[TASK] titanium substituting for hafnium near the interface of amorphous HfO2 on amorphous SiO2, 0.4 Å deep in the a-HfO2 layer measured from interface 2, bonded to 7 O (remark: one site in one model; includes a wider rearrangement of the stack; not converged with the cell's size; the same calculation in HSE06 missed its lab check): effective Hubbard correlation energy U of the defect at charge -2 = -0.08 eV, effective Hubbard correlation energy U of the defect at charge -3 = 0.51 eV
[r2SCAN+rVV10] unsupported 5-cation-layer ZrO2 (011) slab cleaved from the monoclinic P21/c phase, no adsorbates (remark: not checked against measurements): γ_surf (mean of both faces) = 1.95 J m⁻², energy measured from that of the bulk P21/c monoclinic structure = 923.0 meV per cation, absolute difference in E_vac between the top and bottom surfaces = 0.38 eV
[PBEsol] polar o-Hf0.5Zr0.5O2 with 12.5% of the cations replaced by Dy and 3.12% of the O sites left vacant as compensation, cell and ions relaxed to zero stress, single Hf14Zr14Dy4O62 SQS cell, single-domain state, 1 along the long axis, 3 along P measured from the fluorite phase (remark: not checked against measurements; functionals disagree widely): piezoelectric charge constant d33 = -1.3 pm/V, film piezoelectric modulus d33,f under substrate clamping, along c = -1.58 pm/V
[r2SCAN with HSE06 band edges] tetragonal BaTiO3, As_O defect, Wyckoff 1b site, 2-fold coordinated by Ti, mean neighbour distance 2.05 Å (remark: the perfect host is probably unstable at 0 K; a further charge may be stable; this method missed its lab check): highest stable charge state = 5 e, lowest stable charge state q = -1 e